| Formula | Functional | Remark | Migration energy of the Ti–vacancy pair on W sites along [001] [eV] | Ti interstitial(cy) migration barrier along [1-20] [eV] |
|---|---|---|---|---|
| diffusion of Ti atoms along the Σ5 (210) symmetric tilt grain boundary ([001] tilt axis) in bcc W | DFT-PBEsol | the same calculation in r2SCAN missed its lab check; may depend on the cell's width | 2.71 | 2.38 |